According to r2SCAN, Ca2MgRh3As4 (#115) has a C11 of 125 GPa, a C12 of 83.6 GPa, a C13 of 93.4 GPa, a C33 of 147 GPa, a C44 of 36.0 GPa and a C66 of 21.9 GPa. According to r2SCAN, Sm2Ru2O7 (#227) has a C11 of 323 GPa, a C12 of 147 GPa and a C44 of 93.0 GPa. According to r2SCAN, V3NiIr2 (#65) has a C44 of 152 GPa, a C55 of 146 GPa and a C66 of 180 GPa. At the r2SCAN level, ZnSeO3 (#14) shows a C11 of 83.8 GPa, a C12 of 40.1 GPa, a C13 of 45.0 GPa, a C22 of 65.8 GPa, a C23 of 37.2 GPa and a C33 of 90.3 GPa.